YbAuSb, (10-10) film, about 8 Å thick, with Cu for the outermost Au by r2SCAN meta-GGA (remark: 4f levels left out) => electron affinity 4.0 eV
TiIr$_2$In (P4/mmm, no. 123), neutral Ti-on-Ir antisite, relative to the pure elements, supercell of 32 atoms by r2SCAN+D3(BJ) => formation energy 1.0 eV
KICl2 (R-3m), Te substituting for I, 1 in 7 by r2SCAN+D3(BJ)-ATM => calculated widest gap near the Fermi level 1.097 eV, calculated gap between filled and empty levels 0.000 eV
PbB2O3F2 (P31m) by HSE06 hybrid DFT => calculated widest gap near the Fermi level 6.849 eV, calculated gap between filled and empty levels 6.849 eV
Mg$_4$AgCu (1 0 0) (I422, no. 97), thickness t = 13.0 Å by HSE06 hybrid DFT => density of states within about 0.2 eV of the Fermi level 0.387 states/eV per atom
In$_6$GaBi$_2$ (0 0 1) (C2/m, no. 12), thickness t = 7.9 Å by HISS => calculated band gap 0.0 eV
AuCrTe$_2$ (11$\bar{2}$0) (R$\bar{3}$m, no. 166), thickness t = 5.9 Å by r2SCAN+rVV10 => work function 5.1 eV
Nb$_2$CSSe, neutral Nb-site vacancy (6-fold site) in a sheet, relative to the pure elements, supercell of 35 atoms by r2SCAN+rVV10+SOC => formation energy 6.1 eV